{"compound": "B2N4Nd3", "space_group": "Immm", "method": "DFT (r2SCAN)", "unscreened Drude plasma frequency ħω_p [eV]": 2.88, "minimum principal-axis bare plasma energy ħω_p,min [eV]": 2.03, "lowest volume plasmon energy E_p [eV]": 13.05, "solar energy absorption of an opaque layer [%]": 70, "VLT (10 nm film) [%]": 66, "width of the photon-energy range with hyperbolic dispersion [eV]": 0.53}
{"compound": "AuBi3Rh", "space_group": "P2_1/c", "method": "r2SCAN+rVV10", "Rh 4d PDOS per atom integrated over occupied states": 8.5, "rhodium 4d band centre (filled states only, Fermi level at zero) [eV]": -2.35, "Au 5d PDOS per atom integrated over occupied states": 9.6, "gold 5d band centre (filled states only, Fermi level at zero) [eV]": -5.02, "Bi 6s PDOS per atom integrated over occupied states": 1.8, "bismuth 6s band centre (filled states only, Fermi level at zero) [eV]": -11.06}
{"compound": "F8InMoNa2", "space_group": "Cmmm", "method": "r2SCAN+U", "on-site magnetic moment m_Mo [μ_B]": 1.70}
{"compound": "SrPd4SnP2", "space_group": "P4/mmm", "method": "DFT (r2SCAN)", "density of states at the Fermi level [per eV per atom]": 0.39}
{"compound": "Ca2Cu3Ga2", "space_group": "C2/m", "method": "DFT (r2SCAN)", "mean Ca Bader volume [Å^3]": 14.9, "mean Cu Bader volume [Å^3]": 19.6, "mean Ga Bader volume [Å^3]": 21.9}
{"compound": "Ga3PdY3", "space_group": "C2/m", "method": "DFT (r2SCAN)", "atomic volume [Å3/atom]": 22.2}
{"compound": "C22H46N6S2", "space_group": "P-1", "method": "r2SCAN+rVV10", "elastic constant C45 [GPa]": 0.6, "elastic constant C46 [GPa]": 1.1, "elastic constant C56 [GPa]": -1.9}
{"compound": "Ag5Ga2Mg5", "space_group": "C2/m", "method": "DFT (r2SCAN)", "elastic constant C46 [GPa]": 8.7}
{"compound": "P2SiSr", "space_group": "C2/c", "method": "DFT (r2SCAN)", "mass per unit volume [g cm⁻³]": 3.20}
{"compound": "GaIrY", "space_group": "Pnma", "method": "DFT (r2SCAN)", "Ga 4p PDOS per atom integrated over occupied states": 2.2, "gallium 4p band centre (filled states only, Fermi level at zero) [eV]": -3.12}
{"compound": "orthorhombic perovskite FeO3Tb", "method": "r2SCAN+U", "m*_DOS (electrons) [mₑ]": 3.3, "N_c at 300 K [cm⁻³]": 1.5e+20, "gap to the next-higher conduction band in the same spin channel [eV]": 0.01, "hole mass [mₑ]": 2.5, "m*_DOS,h [mₑ]": 2.8, "effective density of states for holes at T = 300 K [cm⁻³]": 1.2e+20}
{"compound": "CoCu2Se4", "space_group": "C2/m", "method": "DFT (r2SCAN)", "plasma energy [eV]": 3.58, "root-mean-square Fermi velocity [×10⁵ m/s]": 4.39, "product of electrical resistivity ρ and carrier mean free path λ [×10⁻¹⁶ Ω m²]": 17.5, "lowest plasma frequency ω_p [eV]": 2.90, "largest principal plasma frequency [eV]": 4.08, "best-axis ρλ [×10⁻¹⁶ Ω m²]": 13.9}
{"compound": "AgBrCl4Pb2", "space_group": "C2/m", "method": "r2SCAN shifted to the HSE06 gap + SOC", "refractive index n (λ → ∞)": 2.26, "optical permittivity ε_opt": 5.12, "index of refraction n for 589 nm light": 2.38, "static electronic birefringence": 0.155, "refractive-index anisotropy at 589 nm": 0.185, "Abbe coefficient": 14}
{"compound": "LaPtBi2", "space_group": "P4/nmm", "method": "r2SCAN+rVV10", "density of states at the Fermi level with spin-orbit coupling [per eV per atom]": 0.74}
{"compound": "C17H13ClCuN4O4", "space_group": "P-1", "method": "r2SCAN+rVV10", "d_NN(Cu–N) [Å]": 1.94, "d_NN(H–Cl) [Å]": 2.12}
{"compound": "Au5La3Zn6", "space_group": "Immm", "method": "DFT (r2SCAN)", "atomic volume [Å3/atom]": 20.1}